Computed values

At the PBE0@PBE level, Mg2SnGeO6 [Pm] (2 + 2 superlattice) shows a theoretical energy gap of 2.5 eV.
According to r2SCAN+rVV10, a free-standing 2D crystal of tungsten ditelluride (WTe<sub>2</sub>) (two layers, turned 180°, Te over a hollow) has a conduction band minimum below the vacuum level of 3.7 eV.
According to GLLB-SC, ordered Mg<sub>0.5</sub>Cd<sub>0.25</sub>Zn<sub>0.25</sub>Se<sub>0.5</sub>S<sub>0.5</sub> [Cm, monoclinic] (4 + 4 superlattice) (remark: doubtful) has an effective mass of electrons of 0.30 mₑ.
According to PBE, Ag<sub>2</sub>InSn [P2/c, monoclinic] (2 + 2 superlattice) (remark: doubtful: it includes the strain energy of another functional's geometry) has an enthalpy of formation of 0.1 eV/atom.
At the PBE level, ZrNiGe half-Heusler shows a theoretical energy gap of 0.8 eV.
According to PBE, TiAlW<sub>4</sub> [Cmme, orthorhombic] (2 + 2 superlattice) has an enthalpy of formation of 0.0 eV/atom.
At the PBE+D3(BJ) level, a sheet of ZrSeTe (two layers, turned 180°, Se over Te) shows a near-Fermi-level density of states (DOS, window half-width ≈ 0.2 eV) of 0.242 states/eV per atom and an interlayer binding energy E<sub>b</sub> of the two sheets of 0.306 J/m².
According to WC, NiPdGeSi [Pm, monoclinic] (1 + 1 superlattice) has a V/N of 14 Å³/atom.
At the r2SCAN+D3(BJ) level, Ti<sub>2</sub>AgCu [P4mm, tetragonal] shows an enthalpy of formation of -0.1 eV/atom.
According to HSE06, a free-standing 2D crystal of ordered In<sub>0.5</sub>Ga<sub>0.5</sub>S (two layers, turned 180°, S over a hollow) has a theoretical smallest valence-to-conduction band gap at the same k-point of 2.405 eV.
According to PET-OMAD-S (machine-learned potential), chalcopyrite silver aluminium selenide has an enthalpy of formation of -0.6 eV/atom.
According to PET-OMat-S+D3(BJ) (machine-learned potential), CdZnSeTe [Pmm2] has a V/N of 28 Å³/atom.
At the PBEsol level, SnPbGeSi [Pmm2] (3 + 3 superlattice) shows a V/N of 29 Å³/atom.
At the PBE level, MoGeSi [I4mm, tetragonal] shows an a-axis lattice constant of 3.277 angstrom, a c of 8.083 angstrom, a theoretical density of 7.522 g/cc, a ⟨d<sub>NN</sub>⟩ of 2.638 angstrom and a mean Mo–neighbor distance (10 nearest neighbors) of 2.678 angstrom.
According to PBEsol, La<sub>4</sub>BiSbO<sub>4</sub> [P4/nmm, tetragonal] (2 + 2 superlattice) has an enthalpy of formation of -2.8 eV/atom.
According to PET-OMat-S+D3(BJ) (machine-learned potential), a free-standing 2D crystal of Bi<sub>2</sub>Se<sub>2</sub>Te (two layers, turned 180°, Se over Bi) has an interlayer binding energy E<sub>b</sub> of the two sheets of 0.332 J/m².
According to PBE, anatase hafnia has a theoretical density of 8.203 g/cc, a ⟨d<sub>NN</sub>⟩ of 2.068 angstrom, an a-axis lattice constant of 4.007 angstrom, a c of 10.61 angstrom and a mean Hf–neighbor distance (6 nearest neighbors) of 2.092 angstrom. As measured, HfO2 (phase not stated) has a density of 10.01 g/cm³.
At the MACE-MPA-0+D3(BJ) (machine-learned potential) level, a free-standing 2D crystal of ordered In<sub>0.5</sub>Ga<sub>0.5</sub>Se<sub>0.5</sub>Te<sub>0.5</sub> (two layers, turned 180°, Se over In) shows an interlayer binding energy E<sub>b</sub> of the two sheets of 0.359 J/m².
According to PW91, BaLaSi<sub>4</sub> [P6/mmm, hexagonal] has a theoretical energy gap of 0.0 eV.
At the LDA level, a free-standing 2D crystal of ordered In<sub>0.5</sub>Ga<sub>0.5</sub>S<sub>0.5</sub>Te<sub>0.5</sub> (remark: doubtful: it includes the strain energy of another functional's geometry) shows an enthalpy of formation of -0.4 eV/atom.
At the GW (G₀W₀@PBEsol) level, K<sub>2</sub>PtSeS [Pmmm, orthorhombic] (1 + 1 superlattice) shows a theoretical energy gap of 2.3 eV.
At the LDA level, ordered K<sub>0.5</sub>Na<sub>0.5</sub>LiTe [Pmma, orthorhombic] (1 + 1 superlattice) shows an effective mass of electrons of 0.23 mₑ.
At the PBE+D3(BJ) level, a free-standing 2D crystal of SnSiCS (two layers, turned 180°, Sn over S) (remark: doubtful) shows a valence band maximum below the vacuum level of 3.6 eV.
According to PBE, cubic perovskite barium germanate [Pm-3m, cubic] has a theoretical energy gap of 0.0 eV.